Task: estimate the PBEsol result for LuRh2PtB (P4/mmm).
Answer: density ρ 13.59 g cm⁻³, ⟨d_NN⟩ 2.249 Å, a-axis length 4.156 Å, c-axis length 4.151 Å and average nearest-neighbor distance at the 12-coordinate Lu site 2.938 Å

Task: estimate the r2SCAN+D3(BJ) result for ZrSnS3Se (P3m1).
Answer: density ρ 4.502 g cm⁻³, ⟨d_NN⟩ 2.593 Å and mean Sn–neighbor distance (6 nearest neighbors) 2.630 Å

Task: estimate the r2SCAN result for ZnCdSe2 (P3m1) (1 + 1 superlattice).
Answer: density ρ 5.421 g cm⁻³, ⟨d_NN⟩ 2.506 Å, a-axis length 4.153 Å, c-axis length 6.884 Å, mean Cd–neighbor distance (4 nearest neighbors) 2.622 Å and mean Zn–neighbor distance (4 nearest neighbors) 2.496 Å

Task: estimate the r2SCAN result for MgWPt2 (P4/mmm).
Answer: density ρ 16.09 g cm⁻³, ⟨d_NN⟩ 2.769 Å, a-axis length 2.802 Å, c-axis length 7.867 Å and average nearest-neighbor distance at the 12-coordinate W site 2.773 Å